Simulation summary

At the harmonic transition-state theory on r2SCAN+rVV10//rev-vdW-DF2 level, the dissociation of adsorbed HCOOH into adsorbed HCOO and H on (CH3)3CN-precovered Mo(110) (2.9 (CH3)3CN per nm²) (1.75 nm² cell) (remark: the same calculation in rev-vdW-DF2 missed its lab check on clean surfaces' barriers) shows a log10 of the forward rate coefficient in s⁻¹ at 200 °C of 10.0, a log10 of the forward rate coefficient in s⁻¹ at 300 °C of 10.5, a log10 of the forward rate coefficient in s⁻¹ at 400 °C of 10.9 and a log10(k_rev/s⁻¹) at 300 °C, per site at unit coverages of -3.5.
At the harmonic transition-state theory on r2SCAN+rVV10//rev-vdW-DF2 level, the reaction Ru(tmm)(CO)3* → Ru(CH2C(CH)CH2)(CO)3* + H* on Ru(0001) precovered with 7.5 CO per nm² (1.59 nm² cell, tmm: trimethylenemethane) (remark: the same calculation in rev-vdW-DF2 missed its lab check on clean surfaces' barriers; may be too fast, as any rise to the separated fragments isn't counted) shows a log10 of the forward rate coefficient in s⁻¹ at 200 °C of 9.6, a log10 of the forward rate coefficient in s⁻¹ at 300 °C of 10.3, a log10 of the forward rate coefficient in s⁻¹ at 400 °C of 10.7 and a log10(sr) at 300 °C, with sr the reactive sticking coefficient without blocking by the layer of 0.0.
According to harmonic transition-state theory on r2SCAN+rVV10//rev-vdW-DF2, the reaction RhCl(PF3)2* → RhCl(PF3)* + PF3* on Rh(211) precovered with 4.5 Si per nm² (1.78 nm² cell) (remark: the same calculation in rev-vdW-DF2 missed its lab check on clean surfaces' barriers; a bond is so stretched that an adsorbate may be little more than its pieces; it may split as it lands; no saddle, as the path falls straight to the products; the slab's lower magnetic state isn't used; may be too fast, as any rise to the separated fragments isn't counted; further bonds break past the saddle) has a log10 of the forward rate coefficient in s⁻¹ at 200 °C of 13.0, a log10 of the forward rate coefficient in s⁻¹ at 300 °C of 13.1 and a log10 of the forward rate coefficient in s⁻¹ at 400 °C of 13.1.
According to harmonic transition-state theory on r2SCAN+rVV10//rev-vdW-DF2, the reaction Ir(MeCp)* → Ir(cyclo[C(CH2)CHCHCHCH])* + H* on Ir(100) (remark: the same calculation in rev-vdW-DF2 missed its lab check on barriers; the barrier may be too low, as DFT didn't follow the whole path) has a log10 of the forward rate coefficient in s⁻¹ at 200 °C of 7.0, a log10 of the forward rate coefficient in s⁻¹ at 300 °C of 7.7 and a log10 of the forward rate coefficient in s⁻¹ at 400 °C of 8.2.
At the harmonic transition-state theory on RPBE//rev-vdW-DF2 level, the reaction Al(EtCp)(CH3)2* → Al(CH3)2* + (EtCp)* on Al-terminated Ni2Al3(10-11) (remark: an adsorbate's ring lies on the surface, and has nearly left its metal) shows a log10 of the forward rate coefficient in s⁻¹ at 200 °C of 7.9, a log10 of the forward rate coefficient in s⁻¹ at 300 °C of 8.6 and a log10 of the forward rate coefficient in s⁻¹ at 400 °C of 9.0.
According to harmonic transition-state theory on RPBE//rev-vdW-DF2, the reaction Ni(tmeda)Cl2* → Ni(CH3N(CH3)CH2CHN(CH3)CH3)Cl2* + H* on Al/Ni-terminated NiAl(110) precovered with 11.0 H per nm² (1.64 nm² cell, tmeda: tetramethylethylenediamine) (remark: the surface itself rearranges; may be too fast, as any rise to the separated fragments isn't counted; may be bound too weakly, as this method favours another spin) has a log10 of the forward rate coefficient in s⁻¹ at 200 °C of -17.6, a log10 of the forward rate coefficient in s⁻¹ at 300 °C of -12.3, a log10 of the forward rate coefficient in s⁻¹ at 400 °C of -8.6 and a log10(sr) at 300 °C, with sr the reactive sticking coefficient without blocking by the layer of -28.7.
At the harmonic transition-state theory on RPBE//rev-vdW-DF2 level, the reaction Al(N(CH3)3)* → Al* + N(CH3)3* on Al/Cu-terminated η2-CuAl(001) (axes b < c < a) shows a log10 of the forward rate coefficient in s⁻¹ at 200 °C of 6.6, a log10 of the forward rate coefficient in s⁻¹ at 300 °C of 7.8, a log10 of the forward rate coefficient in s⁻¹ at 400 °C of 8.6 and a log10(k_rev/s⁻¹) at 300 °C, per site at unit coverages of 9.1.